compound & symmetry & theory & formation energy [eV per atom] \\
\hline
Br$_{3}$IRbTl$_{3}$ & Pm$\bar{3}$m, No. 221 & r2SCAN+rVV10 & -1.12 \\
AgGe$_{2}$Na$_{5}$S$_{7}$ & C2/c, No. 15 & DFT (r2SCAN) & -0.97 \\
LaNOSr & I4$_{1}$md, No. 109 & r2SCAN+rVV10 & -2.27 \\
BaH$_{3}$Sr & Pm$\bar{3}$m, No. 221 & BEEF-vdW & -0.33 \\
Br$_{6}$CaHf & R$\bar{3}$, No. 148 & r2SCAN+rVV10 & -1.82 \\
L10 IrTa & - & DFT (PBE) & -0.60 \\
antifluorite dirhodium phosphide & - & DFT (PBEsol) & -0.82 \\
Ca$_{2}$H$_{6}$Ru & Fm$\bar{3}$m, No. 225 & DFT (r2SCAN) & -0.72 \\
ClLa$_{2}$N & R$\bar{3}$m, No. 166 & DFT (r2SCAN) & -1.85 \\
Hf$_{2}$PdTc & Fm$\bar{3}$m, No. 225 & DFT (PBEsol) & -0.59 \\
Mg$_{3}$TeZn & R3m, No. 160 & r2SCAN+rVV10 & -0.20 \\
CsFO$_{3}$W & Pmn2$_{1}$, No. 31 & DFT (r2SCAN) & -2.60 \\